Relaxed structures from a DFT study of Ni(Me-amd)2 adsorbed on Ni/Si-terminated NiSi(111) precovered with 3.9 I per nm²

They can include metastable forms and reference structures, such as a clean host or a free molecule. Learned potentials proposed many of the starting structures, and made any amorphous part.

A slab (C8H18I6N4Ni57Si64), relaxed in rev-vdW-DF2 with the first 68 atoms held:
157
Lattice="12.7812 0 0 -2.3901 12.0786 0 0 0 27.5" pbc="T T F"
Si 12.391 1.375 6
Si 5.402 4.395 6
Si 11.195 7.415 6
Si 4.207 10.434 6
Ni 7.761 0.351 6.214
Ni 0.773 3.371 6.214
Ni 6.566 6.391 6.214
Ni -0.422 9.41 6.214
Si 2.795 2.331 6.349
Si 8.588 5.351 6.349
Si 1.6 8.37 6.349
Si 7.393 11.39 6.349
Si 8.068 2.721 6.425
Si 1.08 5.741 6.425
Si 6.873 8.76 6.425
Si -0.115 11.78 6.425
Ni 10.09 1.681 6.56
Ni 3.102 4.701 6.56
Ni 8.895 7.721 6.56
Ni 1.907 10.74 6.56
Si 5.46 0.657 6.774
Si 11.253 3.677 6.774
Si 4.265 6.697 6.774
Si 10.058 9.716 6.774
Ni 4.741 2.824 7.511
Ni 10.534 5.844 7.511
Ni 3.546 8.863 7.511
Ni 9.339 11.883 7.511
Ni 1.213 1.257 7.78
Ni 7.007 4.277 7.78
Ni 0.018 7.296 7.78
Ni 5.811 10.316 7.78
Si 7.483 0.404 8.517
Si 0.494 3.424 8.517
Si 6.288 6.443 8.517
Si -0.701 9.463 8.517
Ni 8.646 2.4 8.731
Ni 1.658 5.42 8.731
Ni 7.451 8.439 8.731
Ni 0.463 11.459 8.731
Si 10.668 1.36 8.866
Si 3.16 1.75 8.942
Si 3.68 4.379 8.866
Si 8.953 4.77 8.942
Si 9.473 7.399 8.866
Si 1.965 7.789 8.942
Si 2.485 10.419 8.866
Si 7.758 10.809 8.942
Ni 5.182 0.71 9.077
Ni 10.975 3.73 9.077
Ni 3.987 6.749 9.077
Ni 9.78 9.769 9.077
Si 6.345 2.706 9.291
Si -0.643 5.725 9.291
Si 5.15 8.745 9.291
Si -1.838 11.765 9.291
Ni -0.167 1.853 10.028
Ni 5.627 4.873 10.028
Ni -1.362 7.892 10.028
Ni 4.432 10.912 10.028
Ni 9.087 0.286 10.296
Ni 2.099 3.305 10.296
Ni 7.892 6.325 10.296
Ni 0.903 9.345 10.296
Si 8.368 2.453 11.033
Si 1.38 5.472 11.033
Si 7.173 8.492 11.033
Si 0.185 11.512 11.033
Ni 3.752 1.433 11.208
Ni 9.501 4.465 11.268
Ni 2.547 7.49 11.264
Ni 8.341 10.514 11.271
Si 5.78 0.371 11.436
Si 11.024 0.81 11.419
Si 11.533 3.392 11.441
Si 4.055 3.794 11.405
Si 4.592 6.438 11.382
Si 9.84 6.822 11.41
Si 10.383 9.455 11.413
Ni 6.052 2.708 11.531
Ni -0.949 5.732 11.536
Si 2.858 9.845 11.457
Ni 4.891 8.771 11.562
Ni -2.105 11.806 11.568
Si 6.016 10.798 11.735
Si 1.468 1.724 11.799
Si 0.228 7.758 11.815
Si 7.2 4.755 11.865
Ni -0.465 9.979 12.634
Ni 0.638 3.933 12.735
Ni 2.937 5.327 12.737
Ni 6.481 6.997 12.703
Ni 7.644 0.915 12.782
Ni 8.747 8.372 12.752
Ni 9.94 2.35 12.887
Ni 1.8 11.424 12.866
Ni 11.55 0.431 13.573
Si 3.485 1.431 13.572
Ni 4.531 3.492 13.612
Si 9.198 4.438 13.646
Ni 10.325 6.506 13.62
Si 2.25 7.365 13.616
Si 7.905 10.382 13.592
Ni 3.442 9.4 13.661
Si 6.543 2.558 13.826
Si -0.396 5.592 13.85
Si 4.807 5.857 13.901
Ni 5.636 10.689 13.902
Si -1.656 11.452 13.942
Ni 1.135 1.677 14.011
Si 10.645 8.873 13.992
Si 11.859 2.707 14.094
Ni 6.86 4.801 14.139
Ni -0.101 7.791 14.065
Si 5.495 8.438 14.184
Si 1.261 9.648 14.176
Si 3.642 11.746 14.162
Si 9.406 0.497 14.291
Si 2.352 3.689 14.292
Si 8.147 6.767 14.296
Ni 9.486 10.454 15.149
H 8.534 2.519 15.733
N 8.055 7.386 16.02
N 5.823 8.146 16.005
N 9.413 0.654 16.088
H 10.073 6.822 16.14
H 3.82 8.757 16.142
I 1.55 0.701 16.367
I 11.535 3.703 16.492
C 8.631 1.808 16.562
I 2.444 4.643 16.63
I 0.47 8.872 16.555
I 6.461 4.472 16.707
C 6.928 7.759 16.658
N 8.585 11.074 16.744
I 3.138 12.033 16.676
C 9.229 6.992 16.823
C 4.62 8.418 16.813
H 7.625 1.519 16.89
C 7.672 11.984 17.032
H 4.275 7.499 17.314
H 9.148 2.343 17.364
H 9.033 6.048 17.359
H 10.198 9.928 17.449
H 9.52 7.782 17.525
H 4.791 9.218 17.547
C 9.359 10.511 17.86
C 6.886 7.803 18.163
C 9.7 0.185 18.471
H 6.031 7.22 18.525
H 6.743 8.841 18.503
H 8.763 9.838 18.499
H 9.801 11.301 18.488
H 8.639 0.445 18.564
H 7.787 7.394 18.622
H 10.291 1.029 18.864
H 7.51 11.394 19.105

A slab (C8H18I6N4Ni57Si64), relaxed in rev-vdW-DF2 with the first 68 atoms held:
157
Lattice="12.7812 0 0 -2.3901 12.0786 0 0 0 27.5" pbc="T T F"
Si 12.391 1.375 6
Si 5.402 4.395 6
Si 11.195 7.415 6
Si 4.207 10.434 6
Ni 7.761 0.351 6.214
Ni 0.773 3.371 6.214
Ni 6.566 6.391 6.214
Ni -0.422 9.41 6.214
Si 2.795 2.331 6.349
Si 8.588 5.351 6.349
Si 1.6 8.37 6.349
Si 7.393 11.39 6.349
Si 8.068 2.721 6.425
Si 1.08 5.741 6.425
Si 6.873 8.76 6.425
Si -0.115 11.78 6.425
Ni 10.09 1.681 6.56
Ni 3.102 4.701 6.56
Ni 8.895 7.721 6.56
Ni 1.907 10.74 6.56
Si 5.46 0.657 6.774
Si 11.253 3.677 6.774
Si 4.265 6.697 6.774
Si 10.058 9.716 6.774
Ni 4.741 2.824 7.511
Ni 10.534 5.844 7.511
Ni 3.546 8.863 7.511
Ni 9.339 11.883 7.511
Ni 1.213 1.257 7.78
Ni 7.007 4.277 7.78
Ni 0.018 7.296 7.78
Ni 5.811 10.316 7.78
Si 7.483 0.404 8.517
Si 0.494 3.424 8.517
Si 6.288 6.443 8.517
Si -0.701 9.463 8.517
Ni 8.646 2.4 8.731
Ni 1.658 5.42 8.731
Ni 7.451 8.439 8.731
Ni 0.463 11.459 8.731
Si 10.668 1.36 8.866
Si 3.16 1.75 8.942
Si 3.68 4.379 8.866
Si 8.953 4.77 8.942
Si 9.473 7.399 8.866
Si 1.965 7.789 8.942
Si 2.485 10.419 8.866
Si 7.758 10.809 8.942
Ni 5.182 0.71 9.077
Ni 10.975 3.73 9.077
Ni 3.987 6.749 9.077
Ni 9.78 9.769 9.077
Si 6.345 2.706 9.291
Si -0.643 5.725 9.291
Si 5.15 8.745 9.291
Si -1.838 11.765 9.291
Ni -0.167 1.853 10.028
Ni 5.627 4.873 10.028
Ni -1.362 7.892 10.028
Ni 4.432 10.912 10.028
Ni 9.087 0.286 10.296
Ni 2.099 3.305 10.296
Ni 7.892 6.325 10.296
Ni 0.903 9.345 10.296
Si 8.368 2.453 11.033
Si 1.38 5.472 11.033
Si 7.173 8.492 11.033
Si 0.185 11.512 11.033
Ni 3.734 1.437 11.214
Ni 2.562 7.465 11.219
Ni 8.336 10.503 11.224
Ni 9.487 4.475 11.275
Si 5.737 0.36 11.428
Si 11.021 0.81 11.412
Si 11.51 3.41 11.376
Si 4.032 3.825 11.434
Si 9.833 6.847 11.396
Si 10.408 9.479 11.404
Si 2.842 9.839 11.437
Ni 6.03 2.711 11.525
Si 4.585 6.393 11.468
Ni 4.844 8.748 11.549
Ni -0.914 5.793 11.607
Ni -2.112 11.827 11.587
Si 1.443 1.73 11.813
Si 0.275 7.769 11.775
Si 6.02 10.783 11.795
Si 7.165 4.769 11.919
Ni 0.671 3.906 12.509
Ni 6.52 6.988 12.61
Ni -0.452 9.982 12.643
Ni 7.611 0.925 12.708
Ni 9.939 2.379 12.844
Ni 8.804 8.433 12.778
Ni 2.991 5.359 12.87
Ni 1.753 11.36 12.854
Ni 11.499 0.453 13.599
Si 3.397 1.311 13.583
Ni 4.525 3.359 13.614
Si 9.21 4.439 13.638
Ni 10.3 6.503 13.602
Si 2.324 7.421 13.593
Si 8.002 10.443 13.555
Ni 3.35 9.5 13.654
Si 6.652 2.658 13.769
Si 5.354 8.579 13.84
Si -0.739 5.153 13.902
Ni 0.987 1.641 14.028
Ni -0.107 7.582 13.953
Si 10.742 8.828 13.965
Ni 5.678 10.789 14.023
Si -1.861 11.299 14.014
Si 2.28 3.523 14.08
Si 3.626 11.789 14.077
Si 9.362 0.604 14.162
Si 8.166 6.816 14.223
Si 11.72 2.765 14.293
Ni 6.946 4.837 14.297
Si 1.161 9.562 14.284
Si 4.513 5.384 14.647
Ni 5.975 6.981 15.169
N 8.099 7.129 16.04
H 8.41 9.197 15.988
I 0.41 6.117 16.089
I 1.204 0.479 16.342
N 7.395 4.956 16.281
I 5.412 0.649 16.42
H 3.729 3.16 16.401
N 3.978 5.243 16.408
C 8.648 8.349 16.642
I 6.659 11.96 16.592
H 6.18 3.333 16.714
I 11.08 3.099 16.83
C 7.996 5.985 16.815
N 4.965 7.285 16.758
H 9.746 8.297 16.753
I 1.044 9.631 16.839
H 7.91 3.01 16.922
C 3.449 4.022 17.022
H 5.846 9.16 17.007
C 7.12 3.767 17.068
H 2.349 4.032 17.117
C 4.154 6.343 17.188
C 5.078 8.543 17.486
H 4.135 9.117 17.461
H 8.192 8.542 17.623
H 3.894 3.862 18.017
H 7.017 3.98 18.143
C 8.576 6.003 18.198
H 9.542 6.526 18.191
C 3.437 6.48 18.502
H 5.367 8.383 18.54
H 8.744 4.989 18.571
H 2.656 5.723 18.626
H 2.967 7.473 18.558
H 7.911 6.537 18.899
H 4.142 6.399 19.345

A slab (C8H18I6N4Ni57Si64), relaxed in rev-vdW-DF2 with the first 68 atoms held:
157
Lattice="12.7812 0 0 -2.3901 12.0786 0 0 0 27.5" pbc="T T F"
Si 12.391 1.375 6
Si 5.402 4.395 6
Si 11.195 7.415 6
Si 4.207 10.434 6
Ni 7.761 0.351 6.214
Ni 0.773 3.371 6.214
Ni 6.566 6.391 6.214
Ni -0.422 9.41 6.214
Si 2.795 2.331 6.349
Si 8.588 5.351 6.349
Si 1.6 8.37 6.349
Si 7.393 11.39 6.349
Si 8.068 2.721 6.425
Si 1.08 5.741 6.425
Si 6.873 8.76 6.425
Si -0.115 11.78 6.425
Ni 10.09 1.681 6.56
Ni 3.102 4.701 6.56
Ni 8.895 7.721 6.56
Ni 1.907 10.74 6.56
Si 5.46 0.657 6.774
Si 11.253 3.677 6.774
Si 4.265 6.697 6.774
Si 10.058 9.716 6.774
Ni 4.741 2.824 7.511
Ni 10.534 5.844 7.511
Ni 3.546 8.863 7.511
Ni 9.339 11.883 7.511
Ni 1.213 1.257 7.78
Ni 7.007 4.277 7.78
Ni 0.018 7.296 7.78
Ni 5.811 10.316 7.78
Si 7.483 0.404 8.517
Si 0.494 3.424 8.517
Si 6.288 6.443 8.517
Si -0.701 9.463 8.517
Ni 8.646 2.4 8.731
Ni 1.658 5.42 8.731
Ni 7.451 8.439 8.731
Ni 0.463 11.459 8.731
Si 10.668 1.36 8.866
Si 3.16 1.75 8.942
Si 3.68 4.379 8.866
Si 8.953 4.77 8.942
Si 9.473 7.399 8.866
Si 1.965 7.789 8.942
Si 2.485 10.419 8.866
Si 7.758 10.809 8.942
Ni 5.182 0.71 9.077
Ni 10.975 3.73 9.077
Ni 3.987 6.749 9.077
Ni 9.78 9.769 9.077
Si 6.345 2.706 9.291
Si -0.643 5.725 9.291
Si 5.15 8.745 9.291
Si -1.838 11.765 9.291
Ni -0.167 1.853 10.028
Ni 5.627 4.873 10.028
Ni -1.362 7.892 10.028
Ni 4.432 10.912 10.028
Ni 9.087 0.286 10.296
Ni 2.099 3.305 10.296
Ni 7.892 6.325 10.296
Ni 0.903 9.345 10.296
Si 8.368 2.453 11.033
Si 1.38 5.472 11.033
Si 7.173 8.492 11.033
Si 0.185 11.512 11.033
Ni 2.571 7.492 11.241
Ni 3.723 1.431 11.265
Ni 9.508 4.47 11.307
Ni 8.338 10.511 11.257
Si 5.761 0.365 11.444
Si 11.025 0.814 11.414
Si 11.551 3.421 11.398
Si 4.054 3.791 11.397
Si 4.586 6.427 11.394
Si 9.843 6.826 11.387
Si 10.378 9.456 11.399
Ni 6.057 2.697 11.515
Si 2.854 9.842 11.461
Ni -2.117 11.798 11.545
Ni -0.906 5.789 11.638
Ni 4.879 8.775 11.57
Si 6.025 10.787 11.727
Si 1.423 1.732 11.822
Si 0.287 7.753 11.77
Si 7.173 4.768 11.874
Ni -0.452 9.939 12.58
Ni 0.689 3.923 12.658
Ni 6.446 7.005 12.716
Ni 8.752 8.377 12.745
Ni 7.65 0.906 12.756
Ni 2.932 5.318 12.762
Ni 9.924 2.335 12.869
Ni 1.789 11.377 12.864
Ni 11.566 0.43 13.547
Ni 4.56 3.435 13.561
Ni 10.219 6.487 13.605
Si 2.29 7.397 13.595
Si 7.912 10.38 13.585
Si 3.435 1.352 13.659
Si 9.142 4.42 13.657
Ni 3.382 9.44 13.698
Si 6.583 2.564 13.806
Si 4.793 5.805 13.921
Si 10.69 8.857 13.949
Ni 5.64 10.686 13.891
Si -1.592 11.46 13.886
Si 11.842 2.799 13.998
Si -0.754 5.239 14.014
Ni -0.134 7.612 13.957
Ni 1.094 1.668 14.06
Si 3.655 11.76 14.123
Ni 6.85 4.805 14.182
Si 5.412 8.448 14.174
Si 9.413 0.479 14.276
Si 2.404 3.604 14.255
Si 8.076 6.828 14.309
Si 1.136 9.618 14.256
Ni 9.545 10.435 15.101
H 8.566 2.494 15.687
N 7.964 7.515 16.005
N 5.704 8.177 16.004
N 9.502 0.66 16.066
H 10.028 7.187 16.118
H 3.706 8.809 16.136
I 0.033 6.371 16.297
C 8.993 1.957 16.539
I -0.016 2.104 16.461
I 5.803 0.453 16.567
I 3.079 4.193 16.631
C 6.827 7.843 16.653
I 0.478 10.209 16.654
N 8.652 11.047 16.71
I 6.774 4.534 16.775
C 9.168 7.211 16.797
C 4.504 8.47 16.811
H 9.811 2.575 16.946
C 7.765 11.979 17.003
H 8.193 1.857 17.279
H 9.081 6.218 17.271
H 4.151 7.562 17.326
H 10.274 9.912 17.407
H 4.686 9.277 17.535
H 9.362 7.977 17.552
C 9.46 10.524 17.822
C 6.804 7.904 18.157
C 9.833 0.223 18.442
H 9.936 11.343 18.387
H 5.914 7.389 18.537
H 6.743 8.955 18.488
H 8.886 9.897 18.524
H 8.762 0.432 18.556
H 7.678 7.432 18.608
H 10.386 1.115 18.78
H 7.707 11.475 19.109

A slab (C8H18I6N4Ni57Si64), relaxed in rev-vdW-DF2 with the first 68 atoms held:
157
Lattice="12.7812 0 0 -2.3901 12.0786 0 0 0 27.5" pbc="T T F"
Si 12.391 1.375 6
Si 5.402 4.395 6
Si 11.195 7.415 6
Si 4.207 10.434 6
Ni 7.761 0.351 6.214
Ni 0.773 3.371 6.214
Ni 6.566 6.391 6.214
Ni -0.422 9.41 6.214
Si 2.795 2.331 6.349
Si 8.588 5.351 6.349
Si 1.6 8.37 6.349
Si 7.393 11.39 6.349
Si 8.068 2.721 6.425
Si 1.08 5.741 6.425
Si 6.873 8.76 6.425
Si -0.115 11.78 6.425
Ni 10.09 1.681 6.56
Ni 3.102 4.701 6.56
Ni 8.895 7.721 6.56
Ni 1.907 10.74 6.56
Si 5.46 0.657 6.774
Si 11.253 3.677 6.774
Si 4.265 6.697 6.774
Si 10.058 9.716 6.774
Ni 4.741 2.824 7.511
Ni 10.534 5.844 7.511
Ni 3.546 8.863 7.511
Ni 9.339 11.883 7.511
Ni 1.213 1.257 7.78
Ni 7.007 4.277 7.78
Ni 0.018 7.296 7.78
Ni 5.811 10.316 7.78
Si 7.483 0.404 8.517
Si 0.494 3.424 8.517
Si 6.288 6.443 8.517
Si -0.701 9.463 8.517
Ni 8.646 2.4 8.731
Ni 1.658 5.42 8.731
Ni 7.451 8.439 8.731
Ni 0.463 11.459 8.731
Si 10.668 1.36 8.866
Si 3.16 1.75 8.942
Si 3.68 4.379 8.866
Si 8.953 4.77 8.942
Si 9.473 7.399 8.866
Si 1.965 7.789 8.942
Si 2.485 10.419 8.866
Si 7.758 10.809 8.942
Ni 5.182 0.71 9.077
Ni 10.975 3.73 9.077
Ni 3.987 6.749 9.077
Ni 9.78 9.769 9.077
Si 6.345 2.706 9.291
Si -0.643 5.725 9.291
Si 5.15 8.745 9.291
Si -1.838 11.765 9.291
Ni -0.167 1.853 10.028
Ni 5.627 4.873 10.028
Ni -1.362 7.892 10.028
Ni 4.432 10.912 10.028
Ni 9.087 0.286 10.296
Ni 2.099 3.305 10.296
Ni 7.892 6.325 10.296
Ni 0.903 9.345 10.296
Si 8.368 2.453 11.033
Si 1.38 5.472 11.033
Si 7.173 8.492 11.033
Si 0.185 11.512 11.033
Ni 2.54 7.485 11.227
Ni 8.346 10.495 11.193
Ni 9.55 4.469 11.269
Si 5.755 0.404 11.441
Si 11.035 0.787 11.407
Ni 3.705 1.452 11.366
Si 11.571 3.414 11.38
Si 4.055 3.788 11.436
Si 4.554 6.41 11.39
Si 9.838 6.831 11.387
Si 10.382 9.45 11.416
Si 2.846 9.858 11.426
Ni 4.863 8.763 11.539
Ni -2.123 11.777 11.535
Ni 6.081 2.727 11.583
Ni -0.916 5.787 11.607
Si 7.251 4.717 11.732
Si 1.392 1.745 11.843
Si 0.261 7.769 11.783
Si 6.046 10.771 11.791
Ni 6.495 6.909 12.514
Ni 0.698 3.939 12.651
Ni 7.635 0.941 12.754
Ni 9.938 2.318 12.825
Ni 2.968 5.354 12.782
Ni 8.758 8.343 12.787
Ni -0.51 9.954 12.762
Ni 1.747 11.35 12.87
Si 8.06 10.389 13.535
Ni 11.593 0.421 13.569
Si 9.14 4.345 13.63
Ni 10.213 6.439 13.592
Si 2.217 7.37 13.573
Ni 3.377 9.416 13.586
Ni 4.539 3.462 13.653
Si 3.36 1.405 13.757
Ni 6.801 4.582 13.871
Si 5.311 8.33 13.916
Si -1.467 11.661 13.855
Si 3.757 11.698 13.911
Si 11.784 2.865 13.987
Si -0.71 5.273 13.96
Si 4.88 5.837 13.979
Ni -0.152 7.549 13.97
Si 10.66 8.732 13.963
Ni 5.736 10.606 14.01
Si 9.412 0.498 14.137
Ni 1.04 1.802 14.116
Si 8.03 6.592 14.191
Si 2.386 3.714 14.297
Si 1.218 9.553 14.313
Si 6.212 2.191 14.444
Ni 4.694 0.416 15.334
H 6.865 4.547 15.876
N 1.313 9.536 16.109
N 6.694 2.486 16.2
H 1.906 7.492 16.226
I 10.29 9.926 16.275
I -0.719 6.402 16.411
I -0.409 2.218 16.467
N 0.854 11.767 16.544
C 7.227 3.783 16.59
H 8.331 3.819 16.597
I 7.471 7.316 16.578
H 3.192 8.66 16.603
I 6.746 11.75 16.558
I 2.831 4.548 16.702
C 2.112 8.454 16.712
N 5.816 0.485 16.929
H 2.704 1.675 16.919
C 0.828 10.521 16.939
C 6.511 1.57 17.182
C 2.69 0.706 17.427
H 3.195 10.546 17.387
H 6.836 4.11 17.562
H 1.647 0.487 17.705
H 1.877 8.331 17.776
C 3.459 11.474 17.895
H -0.019 9.076 18.301
C 0.331 10.114 18.305
H 4.467 11.327 18.307
H 3.285 0.804 18.354
H 8.063 2.312 18.493
C 7.058 1.875 18.552
H -0.503 10.754 18.616
H 2.76 11.638 18.733
H 6.4 2.608 19.048
H 1.124 10.221 19.064
H 7.1 0.987 19.186

A slab (I6Ni56Si64), relaxed in rev-vdW-DF2 with the first 68 atoms held:
126
Lattice="12.7812 0 0 -2.3901 12.0786 0 0 0 27.5" pbc="T T F"
Si 12.391 1.375 6
Si 5.402 4.395 6
Si 11.195 7.415 6
Si 4.207 10.434 6
Ni 7.761 0.351 6.214
Ni 0.773 3.371 6.214
Ni 6.566 6.391 6.214
Ni -0.422 9.41 6.214
Si 2.795 2.331 6.349
Si 8.588 5.351 6.349
Si 1.6 8.37 6.349
Si 7.393 11.39 6.349
Si 8.068 2.721 6.425
Si 1.08 5.741 6.425
Si 6.873 8.76 6.425
Si -0.115 11.78 6.425
Ni 10.09 1.681 6.56
Ni 3.102 4.701 6.56
Ni 8.895 7.721 6.56
Ni 1.907 10.74 6.56
Si 5.46 0.657 6.774
Si 11.253 3.677 6.774
Si 4.265 6.697 6.774
Si 10.058 9.716 6.774
Ni 4.741 2.824 7.511
Ni 10.534 5.844 7.511
Ni 3.546 8.863 7.511
Ni 9.339 11.883 7.511
Ni 1.213 1.257 7.78
Ni 7.007 4.277 7.78
Ni 0.018 7.296 7.78
Ni 5.811 10.316 7.78
Si 7.483 0.404 8.517
Si 0.494 3.424 8.517
Si 6.288 6.443 8.517
Si -0.701 9.463 8.517
Ni 8.646 2.4 8.731
Ni 1.658 5.42 8.731
Ni 7.451 8.439 8.731
Ni 0.463 11.459 8.731
Si 10.668 1.36 8.866
Si 3.16 1.75 8.942
Si 3.68 4.379 8.866
Si 8.953 4.77 8.942
Si 9.473 7.399 8.866
Si 1.965 7.789 8.942
Si 2.485 10.419 8.866
Si 7.758 10.809 8.942
Ni 5.182 0.71 9.077
Ni 10.975 3.73 9.077
Ni 3.987 6.749 9.077
Ni 9.78 9.769 9.077
Si 6.345 2.706 9.291
Si -0.643 5.725 9.291
Si 5.15 8.745 9.291
Si -1.838 11.765 9.291
Ni -0.167 1.853 10.028
Ni 5.627 4.873 10.028
Ni -1.362 7.892 10.028
Ni 4.432 10.912 10.028
Ni 9.087 0.286 10.296
Ni 2.099 3.305 10.296
Ni 7.892 6.325 10.296
Ni 0.903 9.345 10.296
Si 8.368 2.453 11.033
Si 1.38 5.472 11.033
Si 7.173 8.492 11.033
Si 0.185 11.512 11.033
Ni 3.737 1.424 11.178
Ni 9.52 4.453 11.243
Ni 2.536 7.482 11.201
Ni 8.348 10.497 11.222
Si 5.756 0.389 11.411
Si 11.031 0.803 11.412
Si 11.539 3.405 11.392
Si 4.553 6.406 11.402
Si 9.826 6.822 11.443
Si 10.392 9.455 11.423
Si 2.835 9.857 11.447
Si 4.028 3.795 11.48
Ni 4.846 8.768 11.55
Ni 6.045 2.737 11.572
Ni -0.912 5.788 11.609
Ni -2.1 11.825 11.599
Si 1.45 1.746 11.825
Si 7.223 4.755 11.795
Si 0.244 7.783 11.792
Si 6.035 10.773 11.811
Ni 6.503 6.938 12.522
Ni 0.677 3.93 12.565
Ni 7.619 0.935 12.724
Ni -0.479 9.999 12.676
Ni 9.954 2.365 12.838
Ni 2.957 5.391 12.8
Ni 8.759 8.379 12.821
Ni 1.767 11.418 12.858
Si 3.447 1.44 13.531
Ni 11.505 0.464 13.607
Si 9.195 4.416 13.639
Si 2.295 7.456 13.558
Ni 3.366 9.513 13.646
Si 8.046 10.432 13.563
Ni 4.557 3.545 13.711
Ni 10.284 6.517 13.665
Si 6.633 2.597 13.944
Si -0.726 5.205 13.94
Si 5.279 8.379 13.91
Ni 1.018 1.717 14.025
Ni 6.865 4.795 14.011
Si 4.881 5.92 14.044
Ni -0.117 7.646 13.994
Si 10.688 8.839 14.025
Ni 5.703 10.658 14.047
Si -1.863 11.317 14.03
Si 3.685 11.78 14.028
Si 9.355 0.552 14.178
Si 2.315 3.632 14.198
Si 11.725 2.782 14.293
Si 8.101 6.664 14.269
Si 1.177 9.629 14.286
I 0.475 6.163 16.113
I 1.314 0.424 16.265
I 5.696 1.19 16.262
I 6.604 11.566 16.511
I 11.006 2.994 16.76
I 1.523 9.82 16.783
